First-principles data

compound  symmetry  case  theory  remark  result
Ti on Zn's site with added H near the interface of amorphous Al2O3 on amorphous InGaZn4O7  -  2.3 Å into the amorphous InGaZn4O7 from interface 1  hybrid DFT (HSE06)  one site in one model; includes a wider rearrangement of the stack; not checked against measurements  energy of reaction for passivation, atoms referenced to H₂ molecules, Fermi energy at midgap of a-InGaZn₄O₇ (negative = exothermic) -1.19 eV
Re at the Σ5 (310)[001] symmetric tilt grain boundary in bcc Mo  -  substituting on the most open Mo site, one solute atom per 0.78 nm²  DFT (r2SCAN)  this method missed its lab check  E_seg relative to a substitutional site in bulk Mo (negative if bound) 0.00 eV
rock-salt TiC  -  Ni-on-Ti substitution  DFT-PBEsol  not checked against measurements  relaxation volume ΔV_rel -2.9 Å3; slope of the defect formation energy versus biaxial strain in the (001) plane (tensile positive) 74 meV/%; slope of defect formation energy vs. axial tensile strain, uniaxial stress in the [100] direction 30 meV/%
the reaction C2H5* + O* → CH3CH* + OH* on Rh(211)  -  -  RPBE//rev-vdW-DF2  -  activation barrier with respect to the separately adsorbed reactants 1.57 eV
gas-phase reaction SeHEt → SeH2 + C2H4  -  -  PBE0-D3(BJ)  not checked against measurements  reaction enthalpy at 298 K 101.6 kJ/mol; entropy of reaction at 298 K and 1 bar 134 J/(mol K)
W-substituted SnO₂ (P42/mnm, 2.08% of the Sn sublattice, dopant concentration 5.7×10²⁰ cm⁻³)  -  periodically repeated neutral dopants, lattice constants fixed at the undoped r2SCAN values, no SOC  DFT (r2SCAN)  not checked against measurements  spin magnetic moment per dopant atom 1 μ_B; W local moment 0.77 μ_B; magnetization on the sites adjacent to W -0.04 μ_B
(2×1)-reconstructed Si(100) carrying one H on every dimer atom  -  etch step (*Si)2(*SiH)Si(OH) + H2O(g) → (*Si)2Si(OH)2 + *SiH2 (H2O breaking the Si-Si dimer bond), A = 1.18 nm² per surface cell  transition-state theory on r2SCAN+rVV10  this method missed its lab check on barriers  log10 of the rate per vacant site in s⁻¹ for barrier crossing from the gas phase, 1 Torr and 25 °C -13.2; log10 of the rate per vacant site in s⁻¹ for barrier crossing from the gas phase, 1 Torr and 250 °C -6.5; log10 of the rate per vacant site in s⁻¹ for barrier crossing from the gas phase, 1 Torr and 600 °C -2.9; log10 of the rate constant (s⁻¹) from the adsorbed state at 25 °C -10.0; log10 of the rate constant (s⁻¹) from the adsorbed state at 250 °C -0.6; log10 of the rate constant (s⁻¹) from the adsorbed state at 600 °C 4.4
dissociation step *SiH₃SiH₂ → *SiH₃ + *SiH₂ on the (110) facet of W  -  -  harmonic transition-state theory on RPBE//rev-vdW-DF2  the path may rise further; the barrier may be far too high, as the path may not begin at the reactant's lowest pose; only an estimate, as no saddle converged; further bonds break past the saddle  base-10 logarithm of the per-site reverse rate constant in s⁻¹ at 300 °C and unit coverages -6.4
atomic O adsorbed on TiN(111), with a full layer of NH in the places of the next N  -  at an adsorbate coverage of 1.08 per square nanometre  RPBE  an idealized termination; a bond of the surface opens  shortest bond length between an O atom of the adsorbate and an Ti atom of the surface 1.66 angstrom
GaAs  -  Rh-on-Ga substitution  DFT (r2SCAN)  this charge state isn't settled  nearest-neighbour distance dNN of Rh (neighbour: As), charge -2 2.37 angstrom; Rh off-site displacement, q = -2 0.19 angstrom
RuBr₃  P6₃/mcm  -  rev-vdW-DF2  not checked against measurements; has imaginary modes; open d shells are described poorly without a U  formation free energy at 200 °C including harmonic vibrational contributions, with solid Ru and Br₂ gas at 1 bar as reference states -0.218 eV per atom; formation free energy at 300 °C including harmonic vibrational contributions, with solid Ru and Br₂ gas at 1 bar as reference states -0.157 eV per atom; formation free energy at 400 °C including harmonic vibrational contributions, with solid Ru and Br₂ gas at 1 bar as reference states -0.098 eV per atom
the Cu adatom on fcc Cu(210)  -  in a larger cell of 180 sites, ideal cut  DFT-PBEsol  the same calculation in r2SCAN missed its lab check; this ideal face wouldn't be stable in equilibrium  migration energy Em for motion along [001] 0.76 eV; migration barrier perpendicular to [001] 0.91 eV